bare HfO2(-111) slab of the monoclinic polymorph, reaction Ta(NMe2)5 → Ta(NMe2)4* + NMe2* (dissociative adsorption), surface supercell of 1.31 nm² / r2SCAN+rVV10 / d(Ta–O) at the TS (bond formed): 2.24 Å / d(N–Hf) at the TS (bond formed): 3.14 Å / transition-state interatomic distance of the Ta–N bond broken in the reaction: 2.19 Å / lower limit of the transition-state imaginary frequency: 44 cm⁻¹